Computed values

* CsKTl2Br4 [P2/m]: r2SCAN+rVV10 density-of-states mass of conduction electrons 0.48 mₑ, 300 K effective density of conduction-band states N_C 8.3e+18 cm⁻³, energy separation to the next conduction band 0.67 eV, hole effective mass m_h* 1.7 mₑ, m_h* (DOS) 2.1 mₑ, N_V (300 K) 7.4e+19 cm⁻³
* Na₂Ca₃Ta₂O₉ [#155]: r2SCAN density-of-states mass of conduction electrons 0.83 mₑ, 300 K effective density of conduction-band states N_C 1.9e+19 cm⁻³, energy separation to the next conduction band 0.98 eV, hole effective mass m_h* 4.0 mₑ, m_h* (DOS) 8.4 mₑ, N_V (300 K) 6.1e+20 cm⁻³
* KSnBr₃ [#63]: r2SCAN+rVV10 density-of-states mass of conduction electrons 1.1 mₑ, 300 K effective density of conduction-band states N_C 2.7e+19 cm⁻³, energy separation to the next conduction band 0.00 eV, hole effective mass m_h* 0.61 mₑ, m_h* (DOS) 0.98 mₑ, N_V (300 K) 2.4e+19 cm⁻³
* CsHg₂AlS₄ [#23]: r2SCAN+rVV10 density-of-states mass of conduction electrons 0.34 mₑ, 300 K effective density of conduction-band states N_C 4.9e+18 cm⁻³, energy separation to the next conduction band 2.27 eV, hole effective mass m_h* 2.9 mₑ, m_h* (DOS) 3.1 mₑ, N_V (300 K) 1.4e+20 cm⁻³
* C24H20CdN10O6 [P-1]: r2SCAN+rVV10 density-of-states mass of conduction electrons 5.6 mₑ, 300 K effective density of conduction-band states N_C 3.3e+20 cm⁻³, energy separation to the next conduction band 0.11 eV, hole effective mass m_h* 2.3 mₑ, m_h* (DOS) 2.7 mₑ, N_V (300 K) 1.1e+20 cm⁻³
* Sr₅Bi₃F [#140]: r2SCAN+rVV10 density-of-states mass of conduction electrons 0.12 mₑ, 300 K effective density of conduction-band states N_C 1e+18 cm⁻³, energy separation to the next conduction band 0.56 eV, hole effective mass m_h* 0.39 mₑ, m_h* (DOS) 0.73 mₑ, N_V (300 K) 1.5e+19 cm⁻³
* Er₂Te₄O₁₁ [#15]: r2SCAN density-of-states mass of conduction electrons 5.0 mₑ, 300 K effective density of conduction-band states N_C 2.8e+20 cm⁻³, energy separation to the next conduction band 0.00 eV, hole effective mass m_h* 2.4 mₑ, m_h* (DOS) 2.9 mₑ, N_V (300 K) 1.2e+20 cm⁻³
* Ni₂CoV₂O₈ [#64]: r2SCAN+U density-of-states mass of conduction electrons 7.0 mₑ, 300 K effective density of conduction-band states N_C 4.6e+20 cm⁻³, energy of the next same-spin conduction band above the lowest conduction band 0.00 eV, energy distance to the bottom of the conduction band of opposite spin 0.12 eV, hole effective mass m_h* 3.8 mₑ, m_h* (DOS) 3.9 mₑ
* Mn₂InCr₃Se₈ [#166]: r2SCAN density-of-states mass of conduction electrons 0.21 mₑ, 300 K effective density of conduction-band states N_C 2.4e+18 cm⁻³, energy of the next same-spin conduction band above the lowest conduction band 0.96 eV, energy distance to the bottom of the conduction band of opposite spin 0.14 eV, hole effective mass m_h* 1.3 mₑ, m_h* (DOS) 1.4 mₑ
* CaFeF₅ [#15]: r2SCAN+U density-of-states mass of conduction electrons 42 mₑ, 300 K effective density of conduction-band states N_C 6.9e+21 cm⁻³, energy of the next same-spin conduction band above the lowest conduction band 0.00 eV, hole effective mass m_h* 3.4 mₑ, m_h* (DOS) 13 mₑ, N_V (300 K) 1.2e+21 cm⁻³
* LiCaP3O9 [P-1]: r2SCAN density-of-states mass of conduction electrons 0.55 mₑ, 300 K effective density of conduction-band states N_C 1e+19 cm⁻³, energy separation to the next conduction band 1.47 eV, hole effective mass m_h* 9.2 mₑ, m_h* (DOS) 10 mₑ, N_V (300 K) 7.9e+20 cm⁻³
* LaH(CN₂) [#11]: r2SCAN density-of-states mass of conduction electrons 3.3 mₑ, 300 K effective density of conduction-band states N_C 1.5e+20 cm⁻³, energy separation to the next conduction band 0.13 eV, hole effective mass m_h* 1.3 mₑ, m_h* (DOS) 2.1 mₑ, N_V (300 K) 7.7e+19 cm⁻³
* C₄H₃KO₄ [#57]: r2SCAN+rVV10 density-of-states mass of conduction electrons 7.7 mₑ, 300 K effective density of conduction-band states N_C 5.4e+20 cm⁻³, energy separation to the next conduction band 0.00 eV, hole effective mass m_h* 8.4 mₑ, m_h* (DOS) 8.7 mₑ, N_V (300 K) 6.5e+20 cm⁻³
* Na2CaNpCl8 [P2/m]: r2SCAN+rVV10 density-of-states mass of conduction electrons 11 mₑ, 300 K effective density of conduction-band states N_C 8.7e+20 cm⁻³, energy of the next same-spin conduction band above the lowest conduction band 0.00 eV, energy distance to the bottom of the conduction band of opposite spin 0.55 eV, hole effective mass m_h* 16 mₑ, m_h* (DOS) 7.7 mₑ
* Cs2RhF6 [I4/mmm]: r2SCAN density-of-states mass of conduction electrons 5.4 mₑ, 300 K effective density of conduction-band states N_C 3.2e+20 cm⁻³, energy of the next same-spin conduction band above the lowest conduction band 2.45 eV, energy distance to the bottom of the conduction band of opposite spin 2.29 eV, hole effective mass m_h* 40 mₑ, m_h* (DOS) 23 mₑ
* Na₂CuPuCl₈ [#2]: r2SCAN+rVV10 density-of-states mass of conduction electrons 14 mₑ, 300 K effective density of conduction-band states N_C 1.3e+21 cm⁻³, energy of the next same-spin conduction band above the lowest conduction band 0.22 eV, energy distance to the bottom of the conduction band of opposite spin 1.09 eV, hole effective mass m_h* 6.8 mₑ, in-plane effective mass of holes 5.4 mₑ
* SrMg₃₀NiO₃₂ [#123]: r2SCAN+U density-of-states mass of conduction electrons 9.3 mₑ, 300 K effective density of conduction-band states N_C 7.1e+20 cm⁻³, energy of the next same-spin conduction band above the lowest conduction band 0.07 eV, energy distance to the bottom of the conduction band of opposite spin 0.65 eV, hole effective mass m_h* 12 mₑ, m_h* (DOS) 5.3 mₑ
* Fe₂InCl₈ [#8]: r2SCAN+U+rVV10 density-of-states mass of conduction electrons 5.7 mₑ, 300 K effective density of conduction-band states N_C 3.4e+20 cm⁻³, energy of the next same-spin conduction band above the lowest conduction band 0.03 eV, energy distance to the bottom of the conduction band of opposite spin 1.62 eV, hole effective mass m_h* 9.2 mₑ, m_h* (DOS) 7.4 mₑ
* Sr2MgBiSb [Cmc21]: r2SCAN+rVV10 density-of-states mass of conduction electrons 0.42 mₑ, 300 K effective density of conduction-band states N_C 6.9e+18 cm⁻³, energy separation to the next conduction band 0.83 eV, hole effective mass m_h* 0.65 mₑ, m_h* (DOS) 1.3 mₑ, N_V (300 K) 3.6e+19 cm⁻³
* PSe [#12]: r2SCAN+rVV10 density-of-states mass of conduction electrons 0.70 mₑ, 300 K effective density of conduction-band states N_C 1.5e+19 cm⁻³, energy separation to the next conduction band 0.43 eV, hole effective mass m_h* 0.74 mₑ, m_h* (DOS) 1.3 mₑ, N_V (300 K) 3.6e+19 cm⁻³
* C₁₄H₁₃CuN₅O₂ [#2]: r2SCAN+rVV10 density-of-states mass of conduction electrons 16 mₑ, 300 K effective density of conduction-band states N_C 1.6e+21 cm⁻³, energy of the next same-spin conduction band above the lowest conduction band 0.73 eV, hole effective mass m_h* 6.4 mₑ, m_h* (DOS) 5.8 mₑ, N_V (300 K) 3.5e+20 cm⁻³
* TlPmMgBr₆ [#163]: r2SCAN+rVV10 density-of-states mass of conduction electrons 1.2 mₑ, 300 K effective density of conduction-band states N_C 3.1e+19 cm⁻³, energy separation to the next conduction band 0.03 eV, hole effective mass m_h* 0.86 mₑ, m_h* (DOS) 0.81 mₑ, N_V (300 K) 1.8e+19 cm⁻³
* CsTlPbF₄ [#107]: r2SCAN density-of-states mass of conduction electrons 3.4 mₑ, 300 K effective density of conduction-band states N_C 1.5e+20 cm⁻³, energy separation to the next conduction band 0.19 eV, hole effective mass m_h* 0.70 mₑ, m_h* (DOS) 1.9 mₑ, N_V (300 K) 6.7e+19 cm⁻³
* RbTl₂PuI₆ [#146]: r2SCAN+rVV10 density-of-states mass of conduction electrons 18 mₑ, 300 K effective density of conduction-band states N_C 2e+21 cm⁻³, energy of the next same-spin conduction band above the lowest conduction band 0.00 eV, energy distance to the bottom of the conduction band of opposite spin 1.70 eV, m_h* (DOS) 17 mₑ, N_V (300 K) 1.7e+21 cm⁻³